DFT results

crystal	system	functional	result
INT2 for Hf–O cleavage by H3PO4 in the HfO2 cluster model Hf(OH)3-OHf(OH)3 in aqueous solution	no further explicit waters, etchant at 1 mol/L, a path on which the metal first binds the new group; at this point: with the bond whole and a new group other than water on the metal	B3LYP-D4/C-PCM	Hf–O distance to the leaving group 1.956 Å
fourth transition state in the aqueous cleavage of the Hf-O bond of Hf(OH)3-OHf(OH)3 (a cluster model of HfO2) by H2O2 (keeping its O-O bond)	3 further explicit waters, etchant at 1 mol/L, a path on which the metal first binds the new group; at this point: Hf-O breaks	B3LYP-D4/C-PCM	Hf–O distance to the leaving group 3.179 Å; magnitude of the imaginary vibrational frequency 98 1/cm